Ge vacancy near the interface of SiO2 on relaxed Si0.75Ge0.25(001), 7.9 Å into the Si0.75Ge0.25 from interface 1, at a site bonded to 1 Ge + 3 Si, Fermi level at the VBM of Si0.75Ge0.25, against Ge
functional: DFT (r2SCAN)
remark: one site in one model; not converged with the cell's size; not checked against measurements
defect formation energy in charge state -2: 4.59 eV

C$_2$H$_5$ adsorbed on Ru/Si-terminated CsCl-type RuSi(110)
functional: optB88-vdW//rev-vdW-DF2
remark: the same calculation in rev-vdW-DF2 missed its lab check
formation energy relative to CH$_4$(g) and H$_2$(g): 1.08 eV

nitrogen substituting for oxygen in amorphous indium zinc oxide with In:Zn = 2:1, in place of an O atom that was bonded to Zn at 1.94 and 2.03 Å and In at 2.19 and 2.20 Å, Fermi level at the bottom of the conduction band, with 1/2 N$_2$ and 1/2 O$_2$ as references
functional: DFT (r2SCAN)
remark: a learned potential made the glass; not checked against measurements, and a related check on crystals missed; one site in one model; in a larger cell the conduction band may take its electrons
formation energy in charge state -1: 4.44 eV

C(CHCH$_3$)CHCHCHCHCH ring adsorbed on Mo(111)
functional: RPBE//rev-vdW-DF2
remark: the same calculation in rev-vdW-DF2 missed its lab check
formation energy relative to CH$_4$(g) and H$_2$(g): 8.36 eV

atomic H adsorbed on Al-terminated θ-CuAl2(001) precovered with 5.5 Cl per nm², 1.46 nm² cell
functional: rev-vdW-DF2
remark: this method missed its lab check on clean surfaces
E$_f$ [reference species: H$_2$(g)]: -0.03 eV
ΔE$_{ads}$ relative to the clean surface (positive = weaker adsorption): 0.06 eV

SiBr$_2$CH$_3$* on Si-terminated TiSi(210) (cell axes b < c < a)
functional: r2SCAN+rVV10//rev-vdW-DF2
remark: the same calculation in rev-vdW-DF2 missed its lab check
formation energy ΔE$_f$ with respect to gaseous CH$_4$, SiH$_4$, HBr and H$_2$: -3.09 eV

V_O near the interfaces of a Hf$_{0.5}$Zr$_{0.5}$O$_2$/SiO$_2$ bilayer on Si(001), 0.4 Å into the amorphous SiO2 from interface 3, the second interface of SiO2 with Hf0.5Zr0.5O2, at a site bonded to 1 Hf + 1 Si + 1 Zr, Fermi level at the VBM of Si, against O2 molecules
functional: hybrid DFT (HSE06)
remark: one site in one model; not converged with the cell's size; not checked against measurements
defect formation energy in charge state +2: 5.85 eV
defect formation energy in charge state +1: 6.72 eV

CCH2CH2CCCHCHC adsorbed on Ir(111)
functional: r2SCAN+rVV10//rev-vdW-DF2
remark: the same calculation in rev-vdW-DF2 missed its lab check
formation energy relative to CH$_4$(g) and H$_2$(g): 7.51 eV

interstitial O in amorphous Ga-Zn-O with an Ga/Zn atomic ratio of 1/2, at a site where it rests at charge 0 as a peroxide ion, with O bonded to Zn at 1.97 Å, Ga at 2.21 Å, Zn at 2.24 Å, and O bonded to Zn at 1.93 Å, Zn at 2.00 Å, Fermi level at the conduction band minimum, against ½O2
functional: HISS
remark: a learned potential made the glass; not checked against measurements, and a related check on crystals missed; one site in one model; includes a lasting rearrangement of the glass
formation energy in charge state -2: -2.12 eV

nitrogen-on-oxygen substitutional defect in amorphous indium-gallium-zinc oxide (In:Ga:Zn molar ratio of 4:2:3), site mean, E$_F$ set to the CBM, μ values = ½E(N$_2$) and ½E(O$_2$)
functional: DD-PBE0
remark: a learned potential made the glass; not checked against measurements, and a related check on crystals missed
formation energy in charge state +1: 5.89 eV
formation energy in charge state -1: 3.65 eV

CH$_2$CCHCC on Al/Rh-terminated RhAl(110)
functional: r2SCAN+rVV10//rev-vdW-DF2
remark: the same calculation in rev-vdW-DF2 missed its lab check
formation energy relative to CH$_4$(g) and H$_2$(g): 7.79 eV

an interstitial N2 molecule in amorphous In-Ga-Zn oxide (In:Ga:Zn = 1:1:4), at a site beside a void where it rests at charge 0 as an N2 molecule, with N bonded to no metal, and N bonded to no metal, Fermi level at the conduction band minimum, against N2 gas
functional: HSE06 (relaxed in HSE06)
remark: a learned potential made the glass; not checked against measurements; without dispersion; one site in one model
formation energy in charge state 0: 0.67 eV